First-principles data

PBE+D3 run on Al3As2Sb (space group I-4m2, #119) finished: conduction-band effective mass = 0.12 m₀
SCAN run on SnSiC2 (space group P63mc, #186) finished: conduction-band effective mass = 0.31 m₀
rev-vdW-DF2 run on PbZnS2 (space group R-3m), -4.5% biaxial strain in the (0001) plane, other dimensions held finished: conduction-band effective mass = 0.16 m₀
DFT (PBEsol) run on ZnCdSSe (space group Pm, #6) finished: conduction-band effective mass = 0.10 m₀